Task: estimate the PBEsol+DMFT result for Cr4Ga (I4/m).
Answer: largest screened d-shell local moment in the paramagnetic phase 0.177 μ_B, largest equal-time local magnetic moment of any d shell 1.948 μ_B and quasiparticle mass renormalization 1.287

Task: estimate the SOGGA result for V5Nb5Ta2 (P2/c) (superlattice, 2/2 stacking).
Answer: density of states N(E) averaged over approximately EF ± 0.4 eV 1.348 states/eV per atom